First-principles data

Compound & System & Functional & Remark & log10 k$_{f}$(200 °C) in s⁻¹ & log10 k$_{f}$(300 °C) in s⁻¹ & log10 k$_{f}$(400 °C) in s⁻¹ & log10(k$_{rev}$/s⁻¹) at 300 °C, per site at unit coverages & log₁₀ of the reaction probability per gas-surface collision at 300 °C, without blocking by the layer \\
\hline
scission of surface-bound CH$_{3}$OH into surface-bound CH$_{3}$ and OH on Ru(0001) predosed with Cl to 5.9 atoms/nm² & 1.02 nm² surface supercell & harmonic transition-state theory on optB88-vdW//rev-vdW-DF2 & the same calculation in rev-vdW-DF2 missed its lab check on clean surfaces' barriers & -7.2 & -3.6 & -1.1 & -5.1 & -12.1 \\